First-principles data

ScPtAu2 in P4/mmm, #123; DFT-r2SCAN; bulk modulus: 160 GPa
Cs3GaF6 in I4/mmm, #139; DFT-PBEsol; calculated smallest direct gap: 5.671 eV
Lu2ScAlO6 in C2/m, #12, ε_[010] = -1.5%, uniaxial; DFT-HSE06; calculated band gap: 5.52 eV
Ti2Co4Al3 in P-3m1, #164; vdW-DF-cx+SOC; density of states within about 0.2 eV of the Fermi level: 0.825 states/eV per atom; largest spin moment on one atom: 0.517 μB; largest orbital moment on one atom, in size: 0.018 μB
Ba2BiTaO6 in R-3, #148; DFT-r2SCAN; onset of strong absorption (10 per μm): 3.600 eV; reflectance at 589 nm: 16.68 %; refractive index at 589 nm: 2.380; extinction coefficient at 589 nm: 0.000; refractive index at 193 nm: 1.876; extinction coefficient at 193 nm: 1.509
CuS2C2O6F6 in P-1, #2; rev-vdW-DF2; largest spin moment on one atom: 0.659 μB
SrPdSb2O6 in R3, #146; DFT-r2SCAN; electron effective mass: 1.14 m_e
Co4PtNiAl2 in Cmmm, #65; MACE-MPA-0 (machine-learned potential); volume: 12.2 Å³/atom
PdCo3 in P6_3/mmc, #194, magnetic moments in a 120° arrangement; DFT-PBEsol; mean distance to the nearest neighbour: 2.461 Å
C3H2F6O4S2 in P21, at 2 GPa; r2SCAN+D3(BJ); electron effective mass: 3.39 m_e
Co2Au2In3Sn in Pmm2, #25; PET-OMat-S (machine-learned potential); volume: 19.4 Å³/atom
CrV2S4 in P-1, #2; BEEF-vdW (remark: doubtful: it includes the strain energy of another functional's geometry); formation energy: -0.91 eV/atom
Ta2NbMo5 in I4/mmm, #139; DFT-PBEsol; elastic constant C33: 445.5 GPa; elastic constant C44: 91.79 GPa; Poisson's ratio (Hill average): 0.312; longitudinal speed of sound in a polycrystal: 5.732 km/s; transverse speed of sound in a polycrystal: 2.998 km/s; elastic Debye temperature: 395.8 K
Hf6AlGa2N3 in C2/m, #12; PET-MAD-S 1.6 (machine-learned potential); bulk modulus: 146 GPa
Ti3Ru2Ir in I4/mmm, #139; DFT-r2SCAN; volume: 14.6 Å³/atom
V6C3O in R3, #146; DFT-HSE06 (remark: doubtful: it includes the strain energy of another functional's geometry); formation energy: -0.87 eV/atom
Sn3SeTe2 in I4/mmm; DFT-PBEsol; volume: 29.5 Å³/atom
Cd3SnS3Se in P4/mmm, #123; PET-MAD-S 1.6 (machine-learned potential); bulk modulus: 66 GPa
K4CuBr5 in R3m; DFT-r2SCAN; electron effective mass: 0.53 m_e
Pb3STeSe in C2/m, #12; r2SCAN+rVV10 (remark: doubtful); hole mass (harmonic mean over directions): 0.134 m_e
ZrNbSiGe in Pmmm, +0.5% biaxial strain in the (100) plane; optB88-vdW; density of states within about 0.2 eV of the Fermi level: 0.574 states/eV per atom; mean Fermi velocity: 5.321 10⁵ m/s
InNbO4 in P2/c, #13; evGW@r2SCAN; onset of strong absorption (10 per μm): 5.796 eV; reflectance at 589 nm: 12.54 %; refractive index at 589 nm: 2.096; extinction coefficient at 589 nm: 0.000; refractive index at 193 nm: 3.200; extinction coefficient at 193 nm: 0.799
Ti6RuRh in I4/mmm, #139; DFT-HSE06; bulk modulus: 160 GPa
LaY3Ge2Mo2O16 in C2, #5, +3% (010) biaxial strain, out-of-plane dimension fixed; MACE-MPA-0 (machine-learned potential); energy relative to the unstrained cell: 22.04 meV/atom; mean in-plane stress, positive in tension: 8.421 GPa
NO2 in P2_1/c, #14; rMGGAC (remark: doubtful); hole mass (harmonic mean over directions): 1.364 m_e
ZrMoSi2C4 in P3m1, P3m1 order with 40% unlike pairs; DFT-HSE06; calculated band gap: 0.00 eV
orthorhombic GeS in Pnma, #62; DFT (LDA) (remark: doubtful: it relaxed to a cell whose proportions differ from the given one's by over 8%); calculated band gap: 0.63 eV [measured: band gap 1.8 eV (300 K)]
Ag2Ga2SSe3 in P1, #1, P1 atomic arrangement with 50% mixed pairs; DFT-r2SCAN; density of states within about 0.4 eV of the Fermi level: 0.135 states/eV per atom; energy relative to the C2 order: 145.5 meV/atom
ordered In0.875Al0.125Sb in Amm2, #38; PET-MAD-S 1.6 (machine-learned potential); formation energy: -0.24 eV/atom
Ni5PdIn2 in I4/mmm; r2SCAN-L; density of states within about 0.2 eV of the Fermi level: 0.818 states/eV per atom; spin polarisation near the Fermi level: -62.27 %; largest spin moment on one atom: 0.347 μB
Ni5Pd in P4/mmm; DFT-r2SCAN; bulk modulus: 210 GPa
In3Al3S2Te4 in Cm, on the lattice of In3Ga3S2Te4; rev-vdW-DF2; hole mass (harmonic mean over directions): 0.469 m_e